DFT results

r²SCAN run on underdense amorphous InGaZnO4 of density 5.24 g/cm³, O atom (bonded to 1 In and 2 Ga; 2.66 Å from the defect) at interstitial H (charge -1; as H on metal; nearest metals Ga at 1.6 Å, In at 2.0 Å, Ga at 2.9 Å, Ga at 3.1 Å and Ga at 3.1 Å) (remark: not checked against measurements; a learned potential made the glass; usually not the lowest form at this charge; without the cell's charged background, about 0.2 eV higher per unit of positive charge; with the core hole its sign may differ) finished: initial-state O 1s binding-energy shift (relative to its element's mean in the defect-free film) = 0.08 eV, initial-state O 1s binding-energy shift (relative to the same atom without the defect) = -0.15 eV